Calculated properties

We ran a mean-field microkinetic model on RPBE//rev-vdW-DF2 (worse than guessing on published processes) on thermal ALD of Rh on Rh(111) using sequential pulses of CpRh(cod), NH3 and H2 (doses: 10 Pa for 2 s then 100 Pa for 10 s then 100 Pa for 10 s, with 5 s purges, cod: 1,5-cyclooctadiene) (remark: this model missed its lab check; the model has no sink for the precursor's carbon, so any that stays limits growth; no growth of Rh; that may be false, as this functional puts deposition too far uphill) and found that its net areal density of Rh atoms added per cycle at 100 °C is 0.00 atoms/nm², its net areal density of Rh atoms added per cycle at 200 °C is 0.00 atoms/nm², its net areal density of Rh atoms added per cycle at 300 °C is 0.00 atoms/nm² and its net areal density of Rh atoms added per cycle at 400 °C is 0.00 atoms/nm².